Crystal & System & Method & Remark & Shortest Ru-Ir distance [Å] & Bader charge of the Ru solute [e] & Expansion normal to the boundary, relative to the clean one [Å] \\
\hline
Ru at the Σ7(321)[$\bar{1}$11] symmetric tilt GB in fcc Ir & substituted for Ir, areal solute concentration 1.21 atoms/nm² & r²SCAN & the solute's site lies off the boundary plane & 2.59 & 0.38 & -0.01 \\